orthorhombic AlBN$_2$ (#25) by rev-vdW-DF2 → hole mass (harmonic mean over directions) 1.683 m_e
tetragonal SnZnO$_2$ (#99) by LDA (remark: doubtful) → hole mass (harmonic mean over directions) 1.062 m_e